{"formula": "ZnMg₄Se₅", "sg": "No. 160", "xc": "AMSET without the carriers' screening of phonons (r2SCAN's bands fitted to HSE06's, with spin-orbit coupling)", "p-type carrier mobility at 900 K computed with AMSET [cm²/(V s)]": 2, "AMSET-calculated p-type power factor maximized over carrier concentration at 900 K [μW/(cm K²)]": 3.7, "p-type Seebeck coefficient S (10¹⁹ cm⁻³, 900 K, AMSET) [μV/K]": 465, "figure of merit zT at 900 K and optimal hole doping, using an assumed value of κl": 0.24, "μh (AMSET, 900 K, second-best axis) [cm²/(V s)]": 3, "Fröhlich scattering rate for holes in the pristine material at 900 K [per ps]": 406.6}
{"formula": "Ca₂P₂Se₆", "sg": "No. 14", "xc": "AMSET without the carriers' screening of phonons (r2SCAN's bands fitted to HSE06's, with spin-orbit coupling)", "p-type carrier mobility at 900 K computed with AMSET [cm²/(V s)]": 1, "AMSET-calculated p-type power factor maximized over carrier concentration at 900 K [μW/(cm K²)]": 2.6, "p-type Seebeck coefficient S (10¹⁹ cm⁻³, 900 K, AMSET) [μV/K]": 570, "figure of merit zT at 900 K and optimal hole doping, using an assumed value of κl": 0.22, "μh (AMSET, 900 K, second-best axis) [cm²/(V s)]": 1, "Fröhlich scattering rate for holes in the pristine material at 900 K [per ps]": 670.0}
{"formula": "Zn₅Se₄S", "sg": "No. 160", "case": "temperature: 900, carriers: holes, doping: 19", "xc": "AMSET, without screening, in r2SCAN with spin-orbit coupling", "p-type carrier mobility at 900 K computed with AMSET [cm²/(V s)]": 6, "p-type Seebeck coefficient S (10¹⁹ cm⁻³, 900 K, AMSET) [μV/K]": 454, "AMSET-calculated p-type power factor maximized over carrier concentration at 900 K [μW/(cm K²)]": 10.3}
{"formula": "ZnMg₃Se₄", "sg": "No. 215", "xc": "AMSET without the carriers' screening of phonons (r2SCAN's bands fitted to HSE06's, with spin-orbit coupling)", "p-type carrier mobility at 900 K computed with AMSET [cm²/(V s)]": 3, "AMSET-calculated p-type power factor maximized over carrier concentration at 900 K [μW/(cm K²)]": 9.3, "p-type Seebeck coefficient S (10¹⁹ cm⁻³, 900 K, AMSET) [μV/K]": 530, "figure of merit zT at 900 K and optimal hole doping, using an assumed value of κl": 0.57, "μh (AMSET, 900 K, second-best axis) [cm²/(V s)]": 3, "Fröhlich scattering rate for holes in the pristine material at 900 K [per ps]": 380.3}
{"formula": "Mg₅CaSb₄", "sg": "No. 164", "xc": "AMSET without the carriers' screening of phonons (r2SCAN's bands fitted to HSE06's, with spin-orbit coupling)", "p-type carrier mobility at 900 K computed with AMSET [cm²/(V s)]": 18, "AMSET-calculated p-type power factor maximized over carrier concentration at 900 K [μW/(cm K²)]": 6.5, "p-type Seebeck coefficient S (10¹⁹ cm⁻³, 900 K, AMSET) [μV/K]": 322, "figure of merit zT at 900 K and optimal hole doping, using an assumed value of κl": 0.42, "μh (AMSET, 900 K, second-best axis) [cm²/(V s)]": 10, "Fröhlich scattering rate for holes in the pristine material at 900 K [per ps]": 214.8}
{"formula": "Zn₂PBr", "sg": "No. 122", "xc": "AMSET without the carriers' screening of phonons (r2SCAN's bands fitted to HSE06's, with spin-orbit coupling)", "p-type carrier mobility at 900 K computed with AMSET [cm²/(V s)]": 2, "AMSET-calculated p-type power factor maximized over carrier concentration at 900 K [μW/(cm K²)]": 5.5, "p-type Seebeck coefficient S (10¹⁹ cm⁻³, 900 K, AMSET) [μV/K]": 559, "figure of merit zT at 900 K and optimal hole doping, using an assumed value of κl": 0.43, "μh (AMSET, 900 K, second-best axis) [cm²/(V s)]": 2, "Fröhlich scattering rate for holes in the pristine material at 900 K [per ps]": 768.2}
{"formula": "Cs2Te", "sg": "Pnma", "xc": "AMSET without the carriers' screening of phonons (r2SCAN's bands fitted to HSE06's, with spin-orbit coupling)", "p-type carrier mobility at 900 K computed with AMSET [cm²/(V s)]": 0.0, "AMSET-calculated p-type power factor maximized over carrier concentration at 900 K [μW/(cm K²)]": 0.2, "p-type Seebeck coefficient S (10¹⁹ cm⁻³, 900 K, AMSET) [μV/K]": 583, "figure of merit zT at 900 K and optimal hole doping, using an assumed value of κl": 0.02, "μh (AMSET, 900 K, second-best axis) [cm²/(V s)]": 0.0, "Fröhlich scattering rate for holes in the pristine material at 900 K [per ps]": 3078.6}
{"formula": "ZnMgSeS", "sg": "No. 156", "xc": "AMSET without the carriers' screening of phonons (r2SCAN's bands fitted to HSE06's, with spin-orbit coupling)", "p-type carrier mobility at 900 K computed with AMSET [cm²/(V s)]": 5, "AMSET-calculated p-type power factor maximized over carrier concentration at 900 K [μW/(cm K²)]": 7.5, "p-type Seebeck coefficient S (10¹⁹ cm⁻³, 900 K, AMSET) [μV/K]": 458, "figure of merit zT at 900 K and optimal hole doping, using an assumed value of κl": 0.43, "μh (AMSET, 900 K, second-best axis) [cm²/(V s)]": 7, "Fröhlich scattering rate for holes in the pristine material at 900 K [per ps]": 339.5}
{"formula": "HgMgSeS", "sg": "No. 156", "xc": "AMSET without the carriers' screening of phonons (r2SCAN's bands fitted to HSE06's, with spin-orbit coupling)", "p-type carrier mobility at 900 K computed with AMSET [cm²/(V s)]": 3, "AMSET-calculated p-type power factor maximized over carrier concentration at 900 K [μW/(cm K²)]": 8.9, "p-type Seebeck coefficient S (10¹⁹ cm⁻³, 900 K, AMSET) [μV/K]": 531, "figure of merit zT at 900 K and optimal hole doping, using an assumed value of κl": 0.53, "μh (AMSET, 900 K, second-best axis) [cm²/(V s)]": 3, "Fröhlich scattering rate for holes in the pristine material at 900 K [per ps]": 519.3}
{"formula": "FeSi₄P₄", "sg": "No. 1", "case": "temperature: 900, carriers: holes, doping: 19", "xc": "AMSET, without screening, in r2SCAN with spin-orbit coupling", "p-type carrier mobility at 900 K computed with AMSET [cm²/(V s)]": 6, "p-type Seebeck coefficient S (10¹⁹ cm⁻³, 900 K, AMSET) [μV/K]": 638, "AMSET-calculated p-type power factor maximized over carrier concentration at 900 K [μW/(cm K²)]": 33.8}
{"formula": "Ti₂CaSrGe₂O₁₀", "sg": "No. 4", "xc": "AMSET without the carriers' screening of phonons (r2SCAN's bands fitted to HSE06's, with spin-orbit coupling)", "p-type carrier mobility at 900 K computed with AMSET [cm²/(V s)]": 0.0, "AMSET-calculated p-type power factor maximized over carrier concentration at 900 K [μW/(cm K²)]": 1.3, "p-type Seebeck coefficient S (10¹⁹ cm⁻³, 900 K, AMSET) [μV/K]": 574, "figure of merit zT at 900 K and optimal hole doping, using an assumed value of κl": 0.11, "μh (AMSET, 900 K, second-best axis) [cm²/(V s)]": 0.0, "Fröhlich scattering rate for holes in the pristine material at 900 K [per ps]": 1148.3}
{"formula": "Pb2P2Se6", "sg": "P21/c", "xc": "AMSET without the carriers' screening of phonons (r2SCAN's bands fitted to HSE06's, with spin-orbit coupling)", "p-type carrier mobility at 900 K computed with AMSET [cm²/(V s)]": 1, "AMSET-calculated p-type power factor maximized over carrier concentration at 900 K [μW/(cm K²)]": 2.6, "p-type Seebeck coefficient S (10¹⁹ cm⁻³, 900 K, AMSET) [μV/K]": 577, "figure of merit zT at 900 K and optimal hole doping, using an assumed value of κl": 0.22, "μh (AMSET, 900 K, second-best axis) [cm²/(V s)]": 0.0, "Fröhlich scattering rate for holes in the pristine material at 900 K [per ps]": 954.8}
{"formula": "In₄Sb₂S₉", "sg": "No. 165", "xc": "AMSET without the carriers' screening of phonons (r2SCAN's bands fitted to HSE06's, with spin-orbit coupling)", "p-type carrier mobility at 900 K computed with AMSET [cm²/(V s)]": 2, "AMSET-calculated p-type power factor maximized over carrier concentration at 900 K [μW/(cm K²)]": 5.8, "p-type Seebeck coefficient S (10¹⁹ cm⁻³, 900 K, AMSET) [μV/K]": 527, "figure of merit zT at 900 K and optimal hole doping, using an assumed value of κl": 0.47, "μh (AMSET, 900 K, second-best axis) [cm²/(V s)]": 1, "Fröhlich scattering rate for holes in the pristine material at 900 K [per ps]": 454.2}
{"formula": "AlHg₂CuTe₄", "sg": "No. 31", "xc": "AMSET without the carriers' screening of phonons (r2SCAN's bands fitted to HSE06's, with spin-orbit coupling)", "p-type carrier mobility at 900 K computed with AMSET [cm²/(V s)]": 14, "AMSET-calculated p-type power factor maximized over carrier concentration at 900 K [μW/(cm K²)]": 12.6, "p-type Seebeck coefficient S (10¹⁹ cm⁻³, 900 K, AMSET) [μV/K]": 414, "figure of merit zT at 900 K and optimal hole doping, using an assumed value of κl": 0.72, "μh (AMSET, 900 K, second-best axis) [cm²/(V s)]": 13, "Fröhlich scattering rate for holes in the pristine material at 900 K [per ps]": 178.7}
{"formula": "chalcopyrite ZnGeP2", "sg": "I-42d", "xc": "AMSET without the carriers' screening of phonons (r2SCAN's bands fitted to HSE06's, with spin-orbit coupling)", "p-type carrier mobility at 900 K computed with AMSET [cm²/(V s)]": 67, "p-type Seebeck coefficient S (10¹⁹ cm⁻³, 900 K, AMSET) [μV/K]": 479, "μh (AMSET, 900 K, second-best axis) [cm²/(V s)]": 65, "Fröhlich scattering rate for holes in the pristine material at 900 K [per ps]": 46.1, "Fröhlich scattering fraction for holes in the impurity-free crystal at 900 K [%]": 83, "p-type conductivity at p = 10¹⁹ cm⁻³ and 900 K (AMSET) [S/cm]": 76}
{"formula": "Zn₄MgTe₅", "sg": "No. 82", "case": "temperature: 900, bands: hse06, carriers: holes, doping: 19", "xc": "AMSET without the carriers' screening of phonons (r2SCAN's bands fitted to HSE06's, with spin-orbit coupling)", "p-type carrier mobility at 900 K computed with AMSET [cm²/(V s)]": 17, "μh (AMSET, 900 K, second-best axis) [cm²/(V s)]": 17, "Fröhlich scattering fraction for holes in the impurity-free crystal at 900 K [%]": 94, "Fröhlich scattering rate for holes in the pristine material at 900 K [per ps]": 157.7, "hole drift mobility μ computed using AMSET at a carrier density of 10¹⁹ cm⁻³ and 900 K [cm²/(V s)]": 15, "p-type conductivity at p = 10¹⁹ cm⁻³ and 900 K (AMSET) [S/cm]": 25}
{"formula": "In₅AgS₈", "sg": "No. 216", "xc": "AMSET without the carriers' screening of phonons (r2SCAN's bands fitted to HSE06's, with spin-orbit coupling)", "p-type carrier mobility at 900 K computed with AMSET [cm²/(V s)]": 1, "AMSET-calculated p-type power factor maximized over carrier concentration at 900 K [μW/(cm K²)]": 9.7, "p-type Seebeck coefficient S (10¹⁹ cm⁻³, 900 K, AMSET) [μV/K]": 577, "figure of merit zT at 900 K and optimal hole doping, using an assumed value of κl": 0.73, "μh (AMSET, 900 K, second-best axis) [cm²/(V s)]": 1, "Fröhlich scattering rate for holes in the pristine material at 900 K [per ps]": 535.0}
{"formula": "orthorhombic Bi2Se3", "sg": "Pnma", "xc": "AMSET without the carriers' screening of phonons (r2SCAN's bands fitted to HSE06's, with spin-orbit coupling)", "p-type carrier mobility at 900 K computed with AMSET [cm²/(V s)]": 2, "AMSET-calculated p-type power factor maximized over carrier concentration at 900 K [μW/(cm K²)]": 6.6, "p-type Seebeck coefficient S (10¹⁹ cm⁻³, 900 K, AMSET) [μV/K]": 533, "figure of merit zT at 900 K and optimal hole doping, using an assumed value of κl": 0.48, "μh (AMSET, 900 K, second-best axis) [cm²/(V s)]": 2, "Fröhlich scattering rate for holes in the pristine material at 900 K [per ps]": 468.5}
{"formula": "ilmenite-type CuVO3", "sg": "R-3", "case": "temperature: 900, bands: hse06, carriers: holes, doping: 19", "xc": "AMSET without the carriers' screening of phonons (r2SCAN's bands fitted to HSE06's, with spin-orbit coupling)", "p-type carrier mobility at 900 K computed with AMSET [cm²/(V s)]": 0.0, "μh (AMSET, 900 K, second-best axis) [cm²/(V s)]": 0.0, "Fröhlich scattering fraction for holes in the impurity-free crystal at 900 K [%]": 79, "Fröhlich scattering rate for holes in the pristine material at 900 K [per ps]": 485.0, "hole drift mobility μ computed using AMSET at a carrier density of 10¹⁹ cm⁻³ and 900 K [cm²/(V s)]": 0.0, "p-type conductivity at p = 10¹⁹ cm⁻³ and 900 K (AMSET) [S/cm]": 1}
{"formula": "MgAg₂SiTe₄", "sg": "No. 121", "xc": "AMSET without the carriers' screening of phonons (r2SCAN's bands fitted to HSE06's, with spin-orbit coupling)", "p-type carrier mobility at 900 K computed with AMSET [cm²/(V s)]": 19, "AMSET-calculated p-type power factor maximized over carrier concentration at 900 K [μW/(cm K²)]": 16.4, "p-type Seebeck coefficient S (10¹⁹ cm⁻³, 900 K, AMSET) [μV/K]": 434, "figure of merit zT at 900 K and optimal hole doping, using an assumed value of κl": 0.87, "μh (AMSET, 900 K, second-best axis) [cm²/(V s)]": 20, "Fröhlich scattering rate for holes in the pristine material at 900 K [per ps]": 110.8}
{"formula": "cristobalite-like germanium diselenide", "sg": "No. 122", "xc": "AMSET without the carriers' screening of phonons (r2SCAN's bands fitted to HSE06's, with spin-orbit coupling)", "p-type carrier mobility at 900 K computed with AMSET [cm²/(V s)]": 4, "AMSET-calculated p-type power factor maximized over carrier concentration at 900 K [μW/(cm K²)]": 8.0, "p-type Seebeck coefficient S (10¹⁹ cm⁻³, 900 K, AMSET) [μV/K]": 494, "figure of merit zT at 900 K and optimal hole doping, using an assumed value of κl": 0.51, "μh (AMSET, 900 K, second-best axis) [cm²/(V s)]": 4, "Fröhlich scattering rate for holes in the pristine material at 900 K [per ps]": 317.9}
{"formula": "LaAg3S3", "sg": "R-3", "xc": "AMSET without the carriers' screening of phonons (r2SCAN's bands fitted to HSE06's, with spin-orbit coupling)", "p-type carrier mobility at 900 K computed with AMSET [cm²/(V s)]": 2, "AMSET-calculated p-type power factor maximized over carrier concentration at 900 K [μW/(cm K²)]": 6.8, "p-type Seebeck coefficient S (10¹⁹ cm⁻³, 900 K, AMSET) [μV/K]": 567, "figure of merit zT at 900 K and optimal hole doping, using an assumed value of κl": 0.53, "μh (AMSET, 900 K, second-best axis) [cm²/(V s)]": 2, "Fröhlich scattering rate for holes in the pristine material at 900 K [per ps]": 537.8}
{"formula": "BeAl2SiN4", "sg": "Pc", "case": "temperature: 900, bands: hse06, carriers: holes, doping: 19", "xc": "AMSET without the carriers' screening of phonons (r2SCAN's bands fitted to HSE06's, with spin-orbit coupling)", "p-type carrier mobility at 900 K computed with AMSET [cm²/(V s)]": 3, "μh (AMSET, 900 K, second-best axis) [cm²/(V s)]": 2, "Fröhlich scattering fraction for holes in the impurity-free crystal at 900 K [%]": 91, "Fröhlich scattering rate for holes in the pristine material at 900 K [per ps]": 260.3, "hole drift mobility μ computed using AMSET at a carrier density of 10¹⁹ cm⁻³ and 900 K [cm²/(V s)]": 3, "p-type conductivity at p = 10¹⁹ cm⁻³ and 900 K (AMSET) [S/cm]": 4}
{"formula": "NbBr₂Cl₂", "sg": "No. 71", "xc": "AMSET without the carriers' screening of phonons (r2SCAN's bands fitted to HSE06's, with spin-orbit coupling)", "p-type carrier mobility at 900 K computed with AMSET [cm²/(V s)]": 0.0, "AMSET-calculated p-type power factor maximized over carrier concentration at 900 K [μW/(cm K²)]": 0.1, "p-type Seebeck coefficient S (10¹⁹ cm⁻³, 900 K, AMSET) [μV/K]": 582, "figure of merit zT at 900 K and optimal hole doping, using an assumed value of κl": 0.01, "μh (AMSET, 900 K, second-best axis) [cm²/(V s)]": 0.0, "Fröhlich scattering rate for holes in the pristine material at 900 K [per ps]": 1385.7}
{"formula": "TlBrF", "sg": "Pm", "xc": "AMSET without the carriers' screening of phonons (r2SCAN's bands fitted to HSE06's, with spin-orbit coupling)", "p-type carrier mobility at 900 K computed with AMSET [cm²/(V s)]": 1, "AMSET-calculated p-type power factor maximized over carrier concentration at 900 K [μW/(cm K²)]": 1.1, "p-type Seebeck coefficient S (10¹⁹ cm⁻³, 900 K, AMSET) [μV/K]": 476, "figure of merit zT at 900 K and optimal hole doping, using an assumed value of κl": 0.09, "μh (AMSET, 900 K, second-best axis) [cm²/(V s)]": 0.0, "Fröhlich scattering rate for holes in the pristine material at 900 K [per ps]": 1439.1}
{"formula": "GaInAg₂S₄", "sg": "No. 82", "xc": "AMSET without the carriers' screening of phonons (r2SCAN's bands fitted to HSE06's, with spin-orbit coupling)", "p-type carrier mobility at 900 K computed with AMSET [cm²/(V s)]": 3, "AMSET-calculated p-type power factor maximized over carrier concentration at 900 K [μW/(cm K²)]": 9.8, "p-type Seebeck coefficient S (10¹⁹ cm⁻³, 900 K, AMSET) [μV/K]": 549, "figure of merit zT at 900 K and optimal hole doping, using an assumed value of κl": 0.62, "μh (AMSET, 900 K, second-best axis) [cm²/(V s)]": 3, "Fröhlich scattering rate for holes in the pristine material at 900 K [per ps]": 341.0}
{"formula": "CdMgSeS", "sg": "No. 156", "xc": "AMSET without the carriers' screening of phonons (r2SCAN's bands fitted to HSE06's, with spin-orbit coupling)", "p-type carrier mobility at 900 K computed with AMSET [cm²/(V s)]": 5, "AMSET-calculated p-type power factor maximized over carrier concentration at 900 K [μW/(cm K²)]": 6.7, "p-type Seebeck coefficient S (10¹⁹ cm⁻³, 900 K, AMSET) [μV/K]": 450, "figure of merit zT at 900 K and optimal hole doping, using an assumed value of κl": 0.37, "μh (AMSET, 900 K, second-best axis) [cm²/(V s)]": 7, "Fröhlich scattering rate for holes in the pristine material at 900 K [per ps]": 364.0}
{"formula": "ZnMg₂As₂", "sg": "No. 156", "xc": "AMSET without the carriers' screening of phonons (r2SCAN's bands fitted to HSE06's, with spin-orbit coupling)", "p-type carrier mobility at 900 K computed with AMSET [cm²/(V s)]": 10, "AMSET-calculated p-type power factor maximized over carrier concentration at 900 K [μW/(cm K²)]": 15.9, "p-type Seebeck coefficient S (10¹⁹ cm⁻³, 900 K, AMSET) [μV/K]": 422, "figure of merit zT at 900 K and optimal hole doping, using an assumed value of κl": 0.60, "μh (AMSET, 900 K, second-best axis) [cm²/(V s)]": 7, "Fröhlich scattering rate for holes in the pristine material at 900 K [per ps]": 251.7}
{"formula": "TlBSe₃", "sg": "No. 9", "xc": "AMSET without the carriers' screening of phonons (r2SCAN's bands fitted to HSE06's, with spin-orbit coupling)", "p-type carrier mobility at 900 K computed with AMSET [cm²/(V s)]": 2, "AMSET-calculated p-type power factor maximized over carrier concentration at 900 K [μW/(cm K²)]": 2.7, "p-type Seebeck coefficient S (10¹⁹ cm⁻³, 900 K, AMSET) [μV/K]": 466, "figure of merit zT at 900 K and optimal hole doping, using an assumed value of κl": 0.22, "μh (AMSET, 900 K, second-best axis) [cm²/(V s)]": 2, "Fröhlich scattering rate for holes in the pristine material at 900 K [per ps]": 747.4}
{"formula": "BaSn3S4", "sg": "Pm", "xc": "AMSET without the carriers' screening of phonons (r2SCAN's bands fitted to HSE06's, with spin-orbit coupling)", "p-type carrier mobility at 900 K computed with AMSET [cm²/(V s)]": 12, "AMSET-calculated p-type power factor maximized over carrier concentration at 900 K [μW/(cm K²)]": 4.6, "p-type Seebeck coefficient S (10¹⁹ cm⁻³, 900 K, AMSET) [μV/K]": 355, "figure of merit zT at 900 K and optimal hole doping, using an assumed value of κl": 0.34, "μh (AMSET, 900 K, second-best axis) [cm²/(V s)]": 14, "Fröhlich scattering rate for holes in the pristine material at 900 K [per ps]": 285.0}
{"formula": "lead metasilicate", "sg": "No. 148", "xc": "AMSET without the carriers' screening of phonons (r2SCAN's bands fitted to HSE06's, with spin-orbit coupling)", "p-type carrier mobility at 900 K computed with AMSET [cm²/(V s)]": 9, "AMSET-calculated p-type power factor maximized over carrier concentration at 900 K [μW/(cm K²)]": 2.8, "p-type Seebeck coefficient S (10¹⁹ cm⁻³, 900 K, AMSET) [μV/K]": 331, "figure of merit zT at 900 K and optimal hole doping, using an assumed value of κl": 0.21, "μh (AMSET, 900 K, second-best axis) [cm²/(V s)]": 8, "Fröhlich scattering rate for holes in the pristine material at 900 K [per ps]": 346.4}
{"formula": "lanthanum sulfide", "sg": "No. 62", "xc": "AMSET without the carriers' screening of phonons (r2SCAN's bands fitted to HSE06's, with spin-orbit coupling)", "p-type carrier mobility at 900 K computed with AMSET [cm²/(V s)]": 2, "AMSET-calculated p-type power factor maximized over carrier concentration at 900 K [μW/(cm K²)]": 4.3, "p-type Seebeck coefficient S (10¹⁹ cm⁻³, 900 K, AMSET) [μV/K]": 523, "figure of merit zT at 900 K and optimal hole doping, using an assumed value of κl": 0.32, "μh (AMSET, 900 K, second-best axis) [cm²/(V s)]": 2, "Fröhlich scattering rate for holes in the pristine material at 900 K [per ps]": 662.0}